Within PBEsol ΔSCF on r2SCAN+rVV10 geometries, a surface Al atom (bonded to 5 O, and to O of the adsorbate; 0.2 Å below the adsorbate-free surface's top heavy atom) beside intact adsorbed EtOH on clean (1-102)-oriented α-Al$_{2}$O$_{3}$ surface (surface coverage 0.82 nm⁻²) (remark: its calibration, in a metal, may not carry over) is found to have a binding energy E$_{b}$ of the aluminum 2p3/2 level with respect to the vacuum level of the surface without adsorbates (calibrated to one measured line) of 79.08 eV.